Calculated properties

1. Fe2Si8As3P5 (space group P1), P1 order with 42% unlike pairs: DFT (LDA) (remark: doubtful: it includes the strain energy of another functional's geometry) energy measured from that of the P1 ordering with an unlike-pair fraction of 58% 0.945 meV atom⁻¹
2. Rh8Al5Ga3 intermetallic (space group R3, No. 146): WC (remark: doubtful: it includes the strain energy of another functional's geometry) energy measured from that of the P1 ordering with an unlike-pair fraction of 58% -0.533 meV atom⁻¹